Crystal  Case  Method  Remark  log10(kf/s⁻¹) at 200 °C  log10(kf/s⁻¹) at 300 °C  log10(kf/s⁻¹) at 400 °C
Rh(acac)3* → Rh(CH3C(O)CHC(CH2)O)(acac)2* + H* step on rhodium (211) bearing 11.2 adsorbed B atoms per nm²  1.78 nm² cell, acac: acetylacetonate  harmonic transition-state theory on RPBE//rev-vdW-DF2  the surface itself rearranges; may be too fast, as any rise to the separated fragments isn't counted; the reactant is unbound in this method, so this means little  3.9  5.4  6.4